First-principles data

Calculations on Nb single atom + V_Se(top) in free-standing 1H-MoSe2 monolayer (adsorption from the upper side, 80 sheet atoms per supercell) with HSE06+rVV10 on r²SCAN+rVV10 geometries yield a highest occupied eigenvalue aligned to the electrostatic vacuum potential on the atom's side of -4.94 eV and an ε_LUMO relative to E_vac on the atom's side of -3.72 eV.